* CoWP (space group Pnma): DFT (PBE) N(E) within ~0.4 eV of E$_F$ 0.629 states/eV per atom